[r2SCAN on r2SCAN+rVV10 geometries] α-cristobalite SiO2(101) slab with single (Q3) silanols at a coverage of 4.9 nm⁻², N atom (in C7H13HfN2; bonded to 2 C and Hf; accepting an H bond from O) of the adsorbed product of the step O-Hf(C5H5)(NMe2)2* + NH3 → O-Hf(C5H5)(NH2)(NMe2)* + HNMe2 (earlier: HfCp(NMe2)3 binds at O-H and loses NMe2 as HNMe2), coverage = 0.61/nm2 (remark: the product may have lower forms): Bader effective charge of nitrogen in the ground state = -1.28 e, final-state partial charge on N from Bader analysis, including the charge of the core hole = -1.20 e, core-hole-induced increase in the adsorbate's Bader electron count (overestimates CT) = 0.13
[r2SCAN on r2SCAN+rVV10 geometries] bare CoSi2(111), ending in a Si-Co-Si trilayer, N atom (bonded to H and 2 C, and to Si of the surface) of intact adsorbed HNMe2, coverage 0.91 per nm²: Bader effective charge of nitrogen in the ground state = -1.35 e, final-state partial charge on N from Bader analysis, including the charge of the core hole = -1.30 e, core-hole-induced increase in the adsorbate's Bader electron count (overestimates CT) = 0.34